Calculated properties

Q: What does hybrid DFT (HSE06) give for the orthorhombic LiNaTe(010) surface (space group Pnma, no. 62) (4.6 Å film)?
A: The surface energy σ is 0.37 J/m^2.

Q: What does DFT (r2SCAN) give for the monoclinic IrSbP(010) surface (space group P2₁/c, no. 14) (9.3 Å film)?
A: The surface energy σ is 1.41 J/m^2.